[DFT (r2SCAN)] Y6GeC2Se3 (C2/m): minimum yttrium–carbon bond distance d_min = 2.51 angstrom, minimum yttrium–germanium bond distance d_min = 2.79 angstrom, minimum yttrium–selenium bond distance d_min = 2.83 angstrom
[DFT (r2SCAN)] PtIrMoV (Pmmm): minimum iridium–platinum bond distance d_min = 2.72 angstrom, minimum vanadium–molybdenum bond distance d_min = 2.72 angstrom